Calculated properties

MgZn5S2Te4 (Cm) by r2SCAN+rVV10 => effective mass of electrons 0.15 mₑ
Pb2Ge2STe3 (R3m) by TASK => effective mass of electrons 0.25 mₑ